At the transition-state theory with Eckart tunneling on PBE0-D3(BJ)//ωB97X-D3(BJ) level, the gas-phase ligand exchange Ti(N(CH3)2)3Cp + Al(CH3)3 → Ti(N(CH3)2)2(CH3)Cp + Al(N(CH3)2)(CH3)2 (remark: not checked against measurements; overstated, as the saddle lies below the reactants) shows a log10 of the rate constant in cm³ molecule⁻¹ s⁻¹ (100 °C, high-pressure limit) of -18.7, a log10 of the rate constant in cm³ molecule⁻¹ s⁻¹ (200 °C, high-pressure limit) of -18.5, a log10 of the rate constant in cm³ molecule⁻¹ s⁻¹ (300 °C, high-pressure limit) of -18.3 and a log10 of the rate constant in cm³ molecule⁻¹ s⁻¹ (400 °C, high-pressure limit) of -18.1.
According to PBEsol on HSE06 geometries, W on Si's site in 3C-SiC (F-43m) (3C polytype, charge +1, spin 1/2, about D2d symmetry, nucleus: Si with 4 C at 1.88 to 1.89 Å, 5.34 Å from the atom with the most spin, mean of 8 alike) (remark: not a gapped ground state in this method) has a net spin on the atom (in its Voronoi cell) of 0.002 electrons.
According to r²SCAN+rVV10, a neutral S atom on Si's site in clean Si(001)-2×1, strained by +1.5% in its plane (2.44 nm² cell) (remark: this method missed its lab check; includes a rearrangement of the surface; its electronic state is in doubt; may include the trapping of the dopant's carrier; the reference's carrier lies at the surface, so it depends on that one's depth) has a segregation energy from the ninth atomic layer to the second atomic layer (negative if favourable) of -1.12 eV, a segregation energy from the ninth atomic layer to the third atomic layer (between the dimer rows) (negative if favourable) of -0.23 eV and a segregation energy from the ninth atomic layer to the fourth atomic layer (under a dimer row) (negative if favourable) of -2.03 eV.
According to r²SCAN ΔSCF on HSE06 geometries, a Zr atom (bonded to 6 O at 2.03 to 2.22 Å; 3.3 Å from the defect's centre; 3.7 Å into the amorphous ZrO2 from the interface) at an O vacancy (charge -2; 4.2 Å into the amorphous ZrO2 from the interface) in a stack of amorphous Al2O3 with an amorphous ZrO2 overlayer (remark: atoms' shifts narrowly missed their lab check; one small model of the interface) has a core-level Zr 3d binding-energy shift (relative to the mean line inside the amorphous ZrO2 without the defect) of -1.79 eV.
At the PBE0-D3(BJ)/SMD//B3LYP-D4 level, Si-O bond breaking by aqueous HF/H3PO4 etchant in the Si(CH3)2(OH)-OSiH3 cluster model of low-k carbon-doped oxide (extra explicit H2O: 3, etchant: 1 mol/L, preassociated, mechanism: associative) (remark: this method missed its lab check) shows a Gibbs energy barrier at 25 °C (largest rise from the reactants or any minimum reached first) of 71.5 kJ/mol and a log10 of the Eyring rate per bond in s⁻¹ (25 °C, 1 mol/L of preassociated etchant) of 0.3.
At the PBE0-D3(BJ) on r²SCAN+rVV10 geometries level, the reaction Ti-O + H2S → Ti-SH + H-O of one molecule with one Ti-O bond in amorphous-phase TiO2 (search over bonds of this kind, lowest result) (remark: barely checked against measurements; a learned potential made the glass; probably about 0.2 eV too low, to judge by coupled cluster on molecules; the search is unsure in glasses with a metal; the molecule may have easier ways to react; the attacked bond doesn't fully break; includes a lasting rearrangement of the glass) shows a transition-state energy (relative to the free gas and the empty glass) of 0.61 eV.
According to r²SCAN-D4//ωB97X-D3(BJ), the reactant complex of the gas-phase ligand exchange Pt(CH3)3Cp + AlCl3 → Pt(CH3)2CpCl + Al(CH3)Cl2 (spin-zero state) (remark: not checked against measurements) has an enthalpy at 298 K relative to the separated reactants of -98.1 kJ/mol.
At the optB86b-vdW on r²SCAN geometries level, Li diffusing by the vacancy mechanism in NbN (P-6m2) (Nb-substitutional, in a pair with V_Nb, rich limits at Δμi = 0 or zero vacancy formation energy, whichever is reached first, without other compounds) (remark: the same calculation in r2SCAN missed its lab check; diffusion in real samples may be far faster) shows an activation energy of diffusion with equilibrium vacancies (Nb-rich) of 5.35 eV and an activation energy of diffusion with equilibrium vacancies (N-rich) of 2.68 eV.